With HSE06@PBE, we obtain for In₆Ga₆TeS₂Se₉ [P31m, #157] (+3.6% biaxial strain in the (0001) plane) (remark: doubtful: the gap is so narrow that the bands may be crossed or inverted) a theoretical smallest direct gap of 0.172 eV.

With HSE, we obtain for Janus SnSSe [P3m1] (at 3 GPa) a theoretical smallest direct gap of 1.731 eV.

With HSE06@PBE, we obtain for Mg3CdZn4O8 [Pm] a theoretical smallest direct gap of 2.548 eV.

With GGA-PBEsol, we obtain for ordered Hf₀.₅Ti₀.₅O₂ [Cmmm, #65] a theoretical smallest direct gap of 2.155 eV.

With GW (G0W0 from PBE), we obtain for InGa₄AlN₆ [P3m1, #156] a theoretical smallest direct gap of 2.021 eV.

Calculations on an isolated sheet of Li₄OI₂ with HSE yield a theoretical smallest direct gap of 5.648 eV.

Calculations on Zn₂PI [R3m, #160] (at 1 GPa) with r²SCAN yield a theoretical smallest direct gap of 1.383 eV.

With GW (G0W0 from PBE), we obtain for ordered WS₁.₅Se₀.₅ [Pmm2, #25] a theoretical smallest direct gap of 1.757 eV.